Calculated properties

crystal; system; functional; remark; result
clean W(110) surface; "reaction [S]* + AlCl3 → Cl* + [S]AlCl2* at a full inhibitor layer of butanethiol (bound by BuSH → C4H9* + S* + ½ H2; 2.7 per nm²), 1.48 nm² cell"; r2SCAN+rVV10; "not checked against measurements; an unconfirmed saddle"; "energy of the transition state with respect to the separated reactants -0.21 eV; activation energy E_a referenced to the adsorbed state 1.64 eV"
amorphous HfO2; reaction Hf-O + NH3 → Hf-NH2 + H-O of one molecule with one Hf-O bond, at one 2.2 Å bond picked as typical, with the attacked Hf bonded to 6 O, and the leaving O to 4 Hf at angles of 99°, 102° and 105° to the bond; r2SCAN on r2SCAN+rVV10 geometries; "barely checked against measurements; a learned potential made the glass; other bonds change too; probably about 0.2 eV too low, to judge by coupled cluster on molecules; the search is unsure in glasses with a metal; the attacked bond doesn't fully break"; energy of the activated complex relative to the free gas and the bare glass 2.88 eV
non-crystalline SiO2 with 4.1 surface OH groups per square nanometer; "reaction [C2H3O2]* + HfCp2Me2 → Me* + [C2H3O2]Hf(C5H5)2Me (HfCp2Me2 = bis(cyclopentadienyl)dimethylhafnium) at a full inhibitor layer of acetic acid (bound by AcOH + OH* → C2H3O2* + H2O; 3.4 per nm²), less one molecule per cell,, 1.45 nm² cell"; r2SCAN+rVV10; "not checked against measurements; from a constrained structure, not a true saddle; one patch of a glass that a learned potential made; the slab has a lower form; the true top may be higher"; "energy of the transition state with respect to the separated reactants 1.00 eV; activation energy E_a referenced to the adsorbed state 1.77 eV"
amorphous Al2O3 with 7.2 OH per nm²; "reaction [C6H6N]* + Mo(PhEt)2 → [C6H6N]Mo(PhEt)* + PhEt (Mo(PhEt)2 = bis(ethylbenzene)molybdenum) at a full inhibitor layer of aniline (bound by aniline + OH* → C6H6N* + H2O; 4.5 per nm²), less one molecule per cell,, 1.11 nm² cell"; rev-vdW-DF2//r2SCAN+rVV10; "not checked against measurements; from a constrained structure, not a true saddle; one patch of a glass that a learned potential made; the constraint may raise the top; the slab has a lower form"; "energy of the transition state with respect to the separated reactants 3.13 eV; activation energy E_a referenced to the adsorbed state 3.91 eV"
clean Ru(0001) surface; "reaction HfCp(NMe2)3 → C11H22HfN3* + H* (by C-H scission; HfCp(NMe2)3 = (cyclopentadienyl)tris(dimethylamido)hafnium) at a full inhibitor layer of acetic acid (bound by AcOH → C2H3O2* + ½ H2; 7.6 per nm²), less one molecule per cell,, 1.57 nm² cell"; optB88-vdW//r2SCAN+rVV10; not checked against measurements; "energy of the transition state with respect to the separated reactants 0.67 eV; activation energy E_a referenced to the adsorbed state 1.48 eV; ΔE_TS, inhibited minus uninhibited surface, each at its best site 2.85 eV"
hydroxylated monoclinic ZrO2(-111), with 4.5 bridging OH per nm²; "reaction O-H* + MoO2Cl2 → O-MoO2Cl* + HCl at a full inhibitor layer of (dimethylamino)trimethylsilane (bound by SiMe3(NMe2) + H* → SiC3H9* + C2H7N; 3.0 per nm²), less one molecule per cell,, 1.33 nm² cell"; optB88-vdW//r2SCAN+rVV10; "not checked against measurements; from a constrained structure, not a true saddle; the products lie above the transition state"; "energy of the transition state with respect to the separated reactants -1.87 eV; ΔE_TS, inhibited minus uninhibited surface, each at its best site -0.01 eV"
clean TiN(100); "reaction C4H9S* + H2O → BuSH + OH* at a full inhibitor layer of butanethiol (bound by BuSH → C4H9S* + ½ H2; 5.6 per nm²), 1.78 nm² cell"; RPBE//r2SCAN+rVV10; r2SCAN+rVV10 missed its lab check on layers' densities and losses; "energy of the transition state with respect to the separated reactants 0.38 eV; reaction energy with the products still adsorbed, referenced to the separated reactants 0.19 eV; energy of the separated products relative to the separated reactants -1.48 eV; ΔE_r for non-interacting reactants going to non-interacting products, with the surface annealed -1.67 eV; E_des of the gaseous product -1.67 eV"
amorphous Si3N4, surface groups: 4.3 NH2/nm² + 4.3 NH/nm²; "reaction N-H* + MoCl5 → N-MoCl4* + HCl at a full inhibitor layer of acetylacetone (enol) (bound by Hacac + NH2* → C5H7O2* + NH3; 3.4 per nm²), 1.16 nm² cell"; optB88-vdW//r2SCAN+rVV10; "not checked against measurements; from a constrained structure, not a true saddle; its edge-sharing tetrahedra may be unusually reactive; one patch of a glass that a learned potential made; the slab has a lower form"; "energy of the transition state with respect to the separated reactants 4.71 eV; activation energy E_a referenced to the adsorbed state 6.26 eV; ΔE_TS, inhibited minus uninhibited surface, each at its best site 5.73 eV"
Si0.5Ge0.5(100)-(2×1) with one F per dimer atom; "etch step (*Si)2GeF2 + F(g) → (*Si)GeF3 + *Si• (F• breaking the Ge-Si back bond, from the Ge side; once the site has reacted with 1 F2), at a site where one Ge atom starts bonded to F at 1.72, F at 1.77, Si at 2.39, Si at 2.40 Å, 1.22 nm² cell"; rev-vdW-DF2//r2SCAN+rVV10; "r2SCAN+rVV10 missed its lab check on barriers; a barrierless path may exist; a lower path may exist; one random arrangement of the alloy; semilocal DFT tends to lower or remove radicals' barriers; the etchant has already bound at the start; the path was followed in a higher electronic state; the saddle may be that of another motion"; E_TS − E_separated reactants -2.85 eV
native oxide of molybdenum, modeled as amorphous MoO3 with 4.1 OH per nm²; "reaction O-[C6H11]* + MoCl5 → O-MoCl4* + [C6H11]Cl at a full inhibitor layer of 3-hexyne (bound by hexyne + H* → C6H11*; 2.7 per nm²), less one molecule per cell,, 1.46 nm² cell"; optB88-vdW//r2SCAN+rVV10; "not checked against measurements; from a constrained structure, not a true saddle; one patch of a glass that a learned potential made"; "energy of the transition state with respect to the separated reactants 0.93 eV; activation energy E_a referenced to the adsorbed state 1.98 eV"
clean Cu(111) surface; "reaction HfCp(NMe2)3 → C11H22HfN3* + H* (by C-H scission; HfCp(NMe2)3 = (cyclopentadienyl)tris(dimethylamido)hafnium) at a full inhibitor layer of aniline (bound by aniline → C6H6N* + ½ H2; 5.4 per nm²), less one molecule per cell,, 1.48 nm² cell"; optB88-vdW//r2SCAN+rVV10; "not checked against measurements; an unconfirmed saddle"; "energy of the transition state with respect to the separated reactants 1.60 eV; activation energy E_a referenced to the adsorbed state 2.43 eV; ΔE_TS, inhibited minus uninhibited surface, each at its best site 2.14 eV"
bare Mo(110); "reaction [C4H9S]* + TaCl5 → Cl* + [C4H9S]TaCl4 at a full inhibitor layer of butanethiol (bound by BuSH → C4H9S* + ½ H2; 5.9 per nm²), 1.54 nm² cell"; r2SCAN+rVV10; "not checked against measurements; an inhibitor lifts off the surface, over an unknown barrier; includes a rearrangement of the surface; the top may be a constrained point on the way into the layer"; energy of the transition state with respect to the separated reactants 1.29 eV